According to HSE06 on r²SCAN geometries, a Ga atom (bonded to 4 O; 3.63 Å from the defect) at an O vacancy with one H 2.6 Å away (charge -1; as H on metal; the missing O was bonded to 1 In, 1 Ga and 2 Zn; the metals nearest to the vacant site are Ga at 1.6 Å, In at 1.7 Å, Zn at 2.2 Å, Zn at 2.3 Å and Zn at 3.6 Å) in amorphous InGaZnO_x (In/Ga/Zn molar ratio 2/1/1) (remark: such values missed their lab check; a learned potential made the glass; metals trap two of the electrons, and in HSE06 such forms are almost never as stable as charge +1) has a C_Q(⁷¹Ga) of 12.7 MHz.